First-principles data

tetragonal FeIr3 (P4/mmm, tetragonal), Mg-on-Ir substitution (Mg_Ir) (site 1 of 2), 1 in 24 by PBEsol+DMFT → largest local d moment surviving at long times in the paramagnet 0.969 μ_B, largest instantaneous d-electron local moment 2.100 μ_B
hexagonal MnBr2 (P6_3mc, hexagonal), neutral Mn monovacancy (V_Mn), 24-atom cell by PBEsol+DMFT → largest local d moment surviving at long times in the paramagnet 4.868 μ_B, largest instantaneous d-electron local moment 4.881 μ_B
Ti6In2N, (111) slab, about 10 Å thick (on the ordered crystal's own axes), with Fe for the outermost In by PBEsol+DMFT → largest local d moment surviving at long times in the paramagnet 0.374 μ_B, largest instantaneous d-electron local moment 1.850 μ_B, QP mass enhancement 1.347
trigonal HfTi3Bi2P2 (P3m1, trigonal), (11-20) facet, 5.5 Å film by PBEsol+DMFT → largest local d moment surviving at long times in the paramagnet 0.168 μ_B, largest instantaneous d-electron local moment 1.643 μ_B, QP mass enhancement 1.159
CoNi3 (P-6m2) by PBEsol+DMFT → largest local d moment surviving at long times in the paramagnet 0.966 μ_B, largest instantaneous d-electron local moment 1.664 μ_B, QP mass enhancement 2.292
alpha-As2Te3 (C2/m), Mo substituting for As (6-fold site), 12.5% Mo by PBEsol+DMFT → largest local d moment surviving at long times in the paramagnet 2.612 μ_B, largest instantaneous d-electron local moment 2.930 μ_B
Ti3CrRu4 (P4/mmm), neutral Cr vacancy, 32-atom cell by PBEsol+DMFT → largest local d moment surviving at long times in the paramagnet 1.856 μ_B, largest instantaneous d-electron local moment 2.657 μ_B
tetragonal Sc2MnGe2 (P4/mbm, tetragonal), (100) facet, 9.8 Å film by PBEsol+DMFT (remark: not the ground state) → largest local d moment surviving at long times in the paramagnet 3.667 μ_B, largest instantaneous d-electron local moment 3.780 μ_B
orthorhombic Co4Ni (Immm, orthorhombic), (010) facet, 3.5 Å film by PBEsol+DMFT → largest local d moment surviving at long times in the paramagnet 1.344 μ_B, largest instantaneous d-electron local moment 1.779 μ_B, QP mass enhancement 4.253
V4In2CN (P-3m1), (10-10) surface, 10.3 Å film by PBEsol+DMFT → largest local d moment surviving at long times in the paramagnet 0.823 μ_B, largest instantaneous d-electron local moment 2.060 μ_B, QP mass enhancement 1.471
V3Se (Pm-3n) by PBEsol+DMFT → largest local d moment surviving at long times in the paramagnet 0.114 μ_B, largest instantaneous d-electron local moment 1.862 μ_B, QP mass enhancement 1.243
cubic IrRhZnIn (P-43m, cubic) by PBEsol+DMFT → largest local d moment surviving at long times in the paramagnet 0.064 μ_B, largest instantaneous d-electron local moment 1.118 μ_B, QP mass enhancement 1.074